DFT results

| crystal | system | theory | remark | result |
|---|---|---|---|---|
| fluorine–niobium neutral-atom pair in isolation | lowest electronic state found, unrestricted calculation | scalar-relativistic CCSD(T) | unlike r2SCAN's | net number of unpaired spins at a separation of 0.7 Å 0.00; net number of unpaired spins at a separation of 1.1 Å 2; net number of unpaired spins at a separation of 1.2 Å 2; net number of unpaired spins at a separation of 1.5 Å 2 |
| bare Ta(110) slab | O atom (in CO; bonded to C, and to 3 Ta of the surface) of the adsorbed product of the step Ru(dmbd)(CO)3 → Ru(dmbd)(CO)2* + CO* (dmbd = 2,3-dimethylbutadiene), surface coverage 0.81 nm⁻² | RPBE ΔSCF on r2SCAN+rVV10 geometries | its lab check passed, but had no case like this; the product may have lower forms | O 1s core-electron binding energy (CEBE) from EF on a scale anchored to one measured line 532.28 eV |